First-principles data

compound, space group, method, result
triclinic Ca2 Hf5 O12, "P1, no. 1", PBE, crystal density 7.98 g/cm3; energy above the convex hull of competing phases 47 meV/atom; atomization energy per atom 7.21 eV/atom
cubic Pb1 Rh1, "Pm-3m, no. 221", r2SCAN, crystal density 13.76 g/cm3; atomization energy per atom 4.04 eV/atom; electronic DOS g(E_F) 1.06 per eV per atom